Calculated properties

formula & symmetry & functional & volume [Å³ per atom] \\
\hline
Pt$_{3}$Ni$_{4}$ & No. 166 & PET-OMat-S (machine-learned potential) & 13 \\
ordered Cd$_{0.6}$Hg$_{0.4}$S & No. 44 & r²SCAN & 26 \\